First-principles data

Formula & Symmetry & Method & Spin-spiral stabilisation energy relative to the most stable collinear order (generalised Bloch theorem) [meV per magnetic atom] \\
\hline
LiNiOF & Pmmn & LDA+U, by the generalised Bloch theorem & 0.0 \\